First-principles data

r2SCAN+rVV10//rev-vdW-DF2 predicts that the reaction Ru(C2H5)Cp(CO)2* → Ru(C2H5)(CO)2* + (Cp)* on Ru(0001) precovered with 5.0 O per nm² (simulation cell of 1.59 nm² in the surface plane) (remark: the same calculation in rev-vdW-DF2 missed its lab check on clean surfaces' barriers; the barrier may be too high, as the path starts above the reactants' lowest state; DFT didn't follow the whole path; the clean surface's value is doubtful) has an energy of the transition state less that on the clean surface, both relative to the gas of 1.14 eV.
RPBE//rev-vdW-DF2 gives the surface step Mo(acac)3* → Mo(acac)2* + acac* on a slab of Mo(110) carrying 3.4 preadsorbed C2H5 per nm² (1.75 nm² cell, acac: acetylacetonate) (remark: it binds differently on the clean surface; the top lies below the separated reactants or products) an energy of the transition state less that on the clean surface, both relative to the gas of 2.19 eV.